First-principles data

When cubic calcium silver antimonide (Ca2AgSb) in Fm-3m is calculated with r²SCAN+rVV10, the CIELAB lightness L* is 68, the a* coordinate in CIELAB color space is 4, the b* (CIELAB color) is -9 and the C*_ab is 10.
When tetragonal magnesium zinc chromium nitride (Mg2ZnCrN4) in I-42m is calculated with DFT (r2SCAN), the heat of formation is -0.64 eV/atom.
When orthorhombic Ti-Mn-Al compound Ti3MnAl2 in Cmmm is calculated with DFT (r2SCAN), the occupation n_3d per Ti atom is 3.0, the occupied Ti 3d band centre relative to E_F is -2.01 eV, the occupation n_3d per Mn atom is 6.0, the occupied Mn 3d band centre relative to E_F is -1.92 eV, the occupation n_3p per Al atom is 2.5 and the occupied Al 3p band centre relative to E_F is -3.19 eV.
When trigonal Sc-Ag-Zn compound Sc2Ag3Zn4 in P-3m1 is calculated with DFT (r2SCAN), the main component V_zz of the EFG tensor at Sc is -0.12 ×10²¹ V/m², the asymmetry parameter of the electric field gradient at Sc is 0.00, the Sc NQCC (absolute value) is 0.635 MHz and the highest NQR transition frequency for Sc is 0.136 MHz.
We ran DFT (r2SCAN) on Tm2Ni2In in Cmmm and found that its average volume per atom is 19.3 A^3/atom.
We ran DFT (r2SCAN) on tetragonal W-Mn-Co compound WMnCo2 in P4/mmm and found that its bare Drude plasma energy is 4.30 eV, its minimum principal-axis bare plasma energy ħω_p,min is 3.96 eV, its energy of the lowest-lying plasmon is 16.49 eV, its α_s (opaque sample) is 46 %, its luminous transmittance of a 10 nm thick film is 16 % and its bandwidth of hyperbolic dispersion is 0.00 eV.
We ran DFT (r2SCAN) on tetragonal Cr-Pd-Cu compound Cr2Pd9Cu in P4/mmm and found that its ω_p is 3.58 eV, its root-mean-square Fermi velocity is 2.32 ×10⁵ m/s, its electrical resistivity times electron MFP is 10.6 ×10⁻¹⁶ Ω m², its smallest principal plasma frequency is 3.08 eV, its maximum plasma energy ħω_p is 3.81 eV and its ρ_0λ along the best axis is 9.46 ×10⁻¹⁶ Ω m².
We ran hybrid DFT (HSE06) on monoclinic barium titanium oxide (Ba3Ti4O9) in C2 and found that its magnitude of the largest Ti magnetic moment within atomic spheres is 0.65 Bohr magnetons.
When monoclinic sodium mercury fluoride (NaHgF4) in C2/m is calculated with DFT (r2SCAN), the maximum spin moment within an atomic sphere is 0.33 Bohr magnetons.
We ran r²SCAN shifted to the HSE06 gap on triclinic K2Pu3O8(SeO3)2 in P-1 and found that its calculated E_onset − E_g is 0.11 eV, its direct absorption edge (α = 10 μm⁻¹) is 2.93 eV, its direct optical absorption coefficient α at λ = 589 nm is 0.00 per μm and its photovoltaic efficiency limit of a 0.5 μm film from direct optical transitions is 6.8 %.
When Hf2PdZn3 in P6/mmm is calculated with DFT (r2SCAN), the imaginary part of the interband dielectric function at 0.5 eV is 66, the imaginary part of the interband dielectric function at 0.75 eV is 46, the imaginary part of the interband dielectric function at 1 eV is 27, the imaginary part of the interband dielectric function at 1.25 eV is 23, the imaginary part of the interband dielectric function at 1.5 eV is 24 and the imaginary part of the interband dielectric function at 2 eV is 17.
When Zr2Pt9Sn in P4/mmm is calculated with DFT (r2SCAN), the occupation n_5p per Sn atom is 2.5 and the occupied Sn 5p band centre relative to E_F is -5.35 eV.